DFT results

CaSrO2 [P4/mmm, No. 123]
functional: HSE06+BSE
index of refraction n at a wavelength of 589 nm accounting for electron-hole attraction: 2.031

SnSiO4 [Cmmm, No. 65], biaxially strained by +1% in the (010) plane
functional: HSE06+BSE
index of refraction n at a wavelength of 589 nm accounting for electron-hole attraction: 1.978